DFT results

We ran optB88-vdW//rev-vdW-DF2 on *N<sub>2</sub>H<sub>4</sub> → *NH<sub>2</sub>NH + *H on Rh(211) predosed with chlorine to 5.6 atoms nm⁻² (A = 1.07 nm²) (remark: the same calculation in rev-vdW-DF2 missed its lab check on clean surfaces' barriers; the layer rearranges into a higher form than its reference, and a lower one may exist) and found that its activation barrier from the adsorbed reactant is 1.17 eV, its reverse activation barrier from the separately adsorbed products is 0.86 eV and its energy of the transition state less that on the clean surface, both relative to the gas is 0.23 eV.
We ran RPBE//rev-vdW-DF2 on the reaction Ir(acac)(CO)2* → Ir(CO)2* + acac* on Ir(211) precovered with 6.6 CH3 per nm² (1.82 nm² cell, acac: acetylacetonate) (remark: the reactant is unbound in this method, so this means little) and found that its activation barrier from the adsorbed reactant is 0.00 eV.